{"compound": "Si-doped InSb (F-43m, 2.3×10²⁰ cm⁻³, 1.56% of Sb sites substituted)", "system": "periodic array of neutral dopants, at the undoped r2SCAN+rVV10 lattice, no spin-orbit coupling", "method": "TASK on r2SCAN geometries", "remark": "the same calculation in HSE06 missed its lab check", "rise of the absorption edge (undoped host with as many holes in rigid bands) [eV]": 0.271, "optical effective mass (undoped host with as many holes in rigid bands) [m_e]": 0.352, "unscreened plasma energy (undoped host with as many holes in rigid bands) [eV]": 0.939}
{"compound": "R3m-structured InGaZnO4 with 7.7×10²⁰ Y atoms per cubic centimeter in place of 6.25% of its Zn atoms", "system": "crystal with Ga and Zn in separate layers, periodic array of neutral dopants, at the undoped r2SCAN lattice, no spin-orbit coupling", "method": "LAK on r2SCAN geometries", "remark": "the same calculation in HSE06 missed its lab check", "rise of the absorption edge (undoped host with as many electrons in rigid bands) [eV]": 0.979, "optical effective mass (undoped host with as many electrons in rigid bands) [m_e]": 0.394, "unscreened plasma energy (undoped host with as many electrons in rigid bands) [eV]": 1.64}
{"compound": "bulk Ge (Fd-3m) containing Zn_Ge defects at a site fraction of 0.781% (3.4×10²⁰ cm⁻³)", "system": "periodic array of neutral dopants, at the undoped r2SCAN lattice, no spin-orbit coupling, conduction band edge taken at L", "method": "DFT-r2SCAN", "remark": "the same calculation in HSE06 missed its lab check", "rise of the absorption edge [eV]": 0.520}
{"compound": "wurtzite CdS (P6₃mc) with an Br-for-S substitution of 6.25%, 1.2×10²¹ per cm³", "system": "periodic array of neutral dopants, at the undoped r2SCAN+rVV10 lattice, no spin-orbit coupling", "method": "LAK on r2SCAN geometries", "remark": "the same calculation in HSE06 missed its lab check", "rise of the absorption edge (undoped host with as many electrons in rigid bands) [eV]": 1.521, "optical effective mass (undoped host with as many electrons in rigid bands) [m_e]": 0.508, "unscreened plasma energy (undoped host with as many electrons in rigid bands) [eV]": 1.84}